hexagonal HfZr (P-6m2)
functional: DFT (PBE)
density of electronic states g(E) within roughly 0.2 eV on either side of the Fermi level: 0.892 states/eV per atom
Fermi velocity averaged over the Fermi surface: 3.092 10⁵ m/s

tetragonal TiZrCN(110) surface (P4/mmm), film thickness 4.5 Å
functional: DFT (PBEsol)
density of electronic states g(E) within roughly 0.2 eV on either side of the Fermi level: 0.350 states/eV per atom

cubic LiAg$_{2}$Ga (Fm-3m)
functional: DFT (PBEsol)
density of electronic states g(E) within roughly 0.2 eV on either side of the Fermi level: 0.278 states/eV per atom
Fermi velocity averaged over the Fermi surface: 11.94 10⁵ m/s

B20 NiSi (P213), (001) surface, 4.5 Å film
functional: DFT (PBEsol)
density of electronic states g(E) within roughly 0.2 eV on either side of the Fermi level: 0.398 states/eV per atom

monoclinic VSnSe$_{4}$ (P2/m), atomically thin sheet, 2-layer
functional: DFT (LDA)
density of electronic states g(E) within roughly 0.2 eV on either side of the Fermi level: 0.618 states/eV per atom
spin polarization near the Fermi level: 53.19 %
highest spin magnetic moment among all atomic sites: 0.897 Bohr magnetons

rhombohedral Zr$_{2}$CN(11-20) surface (R-3m), film thickness 4.9 Å
functional: optB88-vdW
density of electronic states g(E) within roughly 0.2 eV on either side of the Fermi level: 0.436 states/eV per atom

η-AuSn$_{4}$(110) surface (Ccce), film thickness 11.5 Å
functional: DFT (r2SCAN)
remark: doubtful
density of electronic states g(E) within roughly 0.2 eV on either side of the Fermi level: 0.389 states/eV per atom

orthorhombic PbSn(100) surface (Pmma), film thickness 9.5 Å
functional: DFT (PBEsol)
density of electronic states g(E) within roughly 0.2 eV on either side of the Fermi level: 0.561 states/eV per atom

cubic YPb$_{3}$(111) surface (Pm-3m), film thickness 17.0 Å
functional: DFT (r2SCAN)
remark: doubtful
density of electronic states g(E) within roughly 0.2 eV on either side of the Fermi level: 0.648 states/eV per atom

orthorhombic FePtNi$_{2}$(110) surface (Pmmm), film thickness 8.4 Å
functional: DFT (LDA)
density of electronic states g(E) within roughly 0.2 eV on either side of the Fermi level: 1.204 states/eV per atom
spin polarization near the Fermi level: -54.75 %
highest spin magnetic moment among all atomic sites: 2.896 Bohr magnetons

Mn2CoNi (P4/mmm), (110) surface, 6.1 Å film
functional: BLYP
density of electronic states g(E) within roughly 0.2 eV on either side of the Fermi level: 1.121 states/eV per atom
spin polarization near the Fermi level: 23.60 %
highest spin magnetic moment among all atomic sites: 3.446 Bohr magnetons

monoclinic Pd$_{2}$GeSi(100) surface (P2$_{1}$), film thickness 4.9 Å
functional: DFT (r2SCAN)
density of electronic states g(E) within roughly 0.2 eV on either side of the Fermi level: 0.239 states/eV per atom

CsCl-type CoSi (Pm-3m), (110) surface, 11.8 Å film
functional: DFT (PBE)
density of electronic states g(E) within roughly 0.2 eV on either side of the Fermi level: 0.558 states/eV per atom
spin polarization near the Fermi level: -17.63 %
highest spin magnetic moment among all atomic sites: 0.666 Bohr magnetons

Au (Fm-3m), (111) surface, 18.8 Å film
functional: DFT (PBE)
density of electronic states g(E) within roughly 0.2 eV on either side of the Fermi level: 0.291 states/eV per atom

MnP-type PtSi
functional: optB88-vdW
density of electronic states g(E) within roughly 0.2 eV on either side of the Fermi level: 0.240 states/eV per atom

hcp Tl
functional: DFT (r2SCAN)
density of electronic states g(E) within roughly 0.2 eV on either side of the Fermi level: 0.374 states/eV per atom
Fermi velocity averaged over the Fermi surface: 12.86 10⁵ m/s

4H-Ag (P63/mmc), (0001) surface, 16.9 Å film
functional: SCC-DFTB (tight binding)
density of electronic states g(E) within roughly 0.2 eV on either side of the Fermi level: 0.344 states/eV per atom

orthorhombic Cu$_{2}$GeTe$_{3}$(100) surface (Imm2), film thickness 6.4 Å
functional: rev-vdW-DF2
density of electronic states g(E) within roughly 0.2 eV on either side of the Fermi level: 0.738 states/eV per atom

cubic MnTe$_{2}$(001) surface (Pa-3), film thickness 12.6 Å
functional: DFT (PBE)
density of electronic states g(E) within roughly 0.2 eV on either side of the Fermi level: 0.792 states/eV per atom
spin polarization near the Fermi level: -61.76 %
highest spin magnetic moment among all atomic sites: 3.198 Bohr magnetons

monoclinic Ni$_{3}$Sn$_{4}$(110) surface (C2/m), film thickness 7.7 Å
functional: optB88-vdW
density of electronic states g(E) within roughly 0.2 eV on either side of the Fermi level: 0.674 states/eV per atom

cubic EuTe(001) surface (Fm-3m), film thickness 12.7 Å
functional: DFT (PBEsol)
remark: doubtful
density of electronic states g(E) within roughly 0.2 eV on either side of the Fermi level: 0.740 states/eV per atom
spin polarization near the Fermi level: 86.15 %

orthorhombic ZrTiN(100) surface (Cmmm), film thickness 3.5 Å
functional: DFT (PBEsol)
density of electronic states g(E) within roughly 0.2 eV on either side of the Fermi level: 0.756 states/eV per atom

hcp Cu(10-11) surface, film thickness 9.8 Å
functional: DFT (LDA)
density of electronic states g(E) within roughly 0.2 eV on either side of the Fermi level: 0.352 states/eV per atom

monoclinic Mo$_{3}$Ag$_{2}$ (C2/m)
functional: rev-vdW-DF2
density of electronic states g(E) within roughly 0.2 eV on either side of the Fermi level: 0.622 states/eV per atom

hcp Mg(0001) surface, film thickness 15.5 Å
functional: PBE+D3(BJ)
density of electronic states g(E) within roughly 0.2 eV on either side of the Fermi level: 0.420 states/eV per atom

hexagonal Nb$_{3}$Te$_{4}$(0001) surface (P6$_{3}$/m), film thickness 9.1 Å
functional: DFT (PBE)
density of electronic states g(E) within roughly 0.2 eV on either side of the Fermi level: 0.818 states/eV per atom

tetragonal FeCoNi (I4mm)
functional: DFT (PBEsol)
density of electronic states g(E) within roughly 0.2 eV on either side of the Fermi level: 1.132 states/eV per atom
Fermi velocity averaged over the Fermi surface: 2.653 10⁵ m/s
spin polarization near the Fermi level: -64.37 %
highest spin magnetic moment among all atomic sites: 2.485 Bohr magnetons

Al3Ag (Pm-3m), (111) surface, 18.8 Å film
functional: RPBE+D3
remark: doubtful
density of electronic states g(E) within roughly 0.2 eV on either side of the Fermi level: 0.406 states/eV per atom

C54 TiSi$_{2}$(010) surface, film thickness 8.3 Å
functional: AM05
density of electronic states g(E) within roughly 0.2 eV on either side of the Fermi level: 0.548 states/eV per atom

monoclinic W$_{3}$Ge$_{2}$Si$_{4}$(010) surface (C2/m), film thickness 4.6 Å
functional: DFT (r2SCAN)
density of electronic states g(E) within roughly 0.2 eV on either side of the Fermi level: 0.476 states/eV per atom

cubic LiPd$_{2}$Cu(110) surface (Fm-3m), film thickness 4.2 Å
functional: DFT (PBEsol)
remark: doubtful
density of electronic states g(E) within roughly 0.2 eV on either side of the Fermi level: 0.601 states/eV per atom

FeSb$_{2}$, (010)-cut slab, ca. 13 Å thick, outermost antimony exchanged for phosphorus
functional: DFT (PBEsol)
density of electronic states g(E) within roughly 0.2 eV on either side of the Fermi level: 0.587 states/eV per atom
spin polarization near the Fermi level: -13.98 %
highest spin magnetic moment among all atomic sites: 0.728 Bohr magnetons